When CuNiAsO4 [P2_1/c] is calculated with r2SCAN, the magnetic moment is 0.3 Bohr magnetons per atom.